First-principles data

monoclinic Sn2S3 in C2/m by optPBE-vdW => density of states within about 0.4 eV of the Fermi level 0.429 states/eV per atom
Nb2VBi in P4/mmm by HSEsol+SOC => density of states within about 0.4 eV of the Fermi level 0.463 states/eV per atom
Ag2Au2Sn in Cm by vdW-DF-cx => density of states within about 0.4 eV of the Fermi level 0.295 states/eV per atom
tetragonal ZrCo3Al2 in P4/mmm by PBEsol => density of states within about 0.4 eV of the Fermi level 0.657 states/eV per atom, highest zone-centre vibration of the computed cell 379.7 cm⁻¹
rhombohedral InGaAs2 in R-3m by mBEEF => density of states within about 0.4 eV of the Fermi level 0.046 states/eV per atom
cubic perovskite BaNbO3 by LDA => density of states within about 0.4 eV of the Fermi level 0.250 states/eV per atom
tetragonal HfTa3In8 in I4/mmm by LDA => density of states within about 0.4 eV of the Fermi level 0.459 states/eV per atom
MnFe2In3 in Cmmm by r²SCAN => density of states within about 0.4 eV of the Fermi level 0.448 states/eV per atom, highest zone-centre vibration of the computed cell 213.3 cm⁻¹, largest spin moment on one atom 3.795 μB
orthorhombic Mg3La3Cu2AuZn3 in Imm2 by HSE06 => density of states within about 0.4 eV of the Fermi level 0.466 states/eV per atom, energy of mixing from MgLaCuZn and MgLaAuZn in the F-43m structure 2.427 meV/atom
TiAl3 in P-1 by LDA => density of states within about 0.4 eV of the Fermi level 0.442 states/eV per atom
orthorhombic HfZr2Ga3Al6 in Fmmm by r²SCAN => density of states within about 0.4 eV of the Fermi level 0.297 states/eV per atom, highest zone-centre vibration of the computed cell 336.9 cm⁻¹, energy of mixing from HfGaAl2 and ZrGaAl2 in the I4/mmm structure 0.197 meV/atom
trigonal Cd3Be3S5Te in P3m1 by BEEF-vdW => density of states within about 0.4 eV of the Fermi level 0.083 states/eV per atom
tetragonal HfTa2W3C6 in P4mm by HSE06 => density of states within about 0.4 eV of the Fermi level 0.322 states/eV per atom
orthorhombic PdRhCo3 in Cmmm by BEEF-vdW => density of states within about 0.4 eV of the Fermi level 1.221 states/eV per atom, spin polarisation near the Fermi level -45.19 %, largest spin moment on one atom 1.827 μB
orthorhombic CoPt in Pmma by TM (remark: not the ground state) => density of states within about 0.4 eV of the Fermi level 0.995 states/eV per atom, largest spin moment on one atom 1.999 μB [observed: CoPt (CuAuI type, P4/mmm): ordered moment = 1.6 μB (for Co, ordered)]
MoSi2-type Ti2Zn by r2SCAN+SOC => density of states within about 0.4 eV of the Fermi level 0.778 states/eV per atom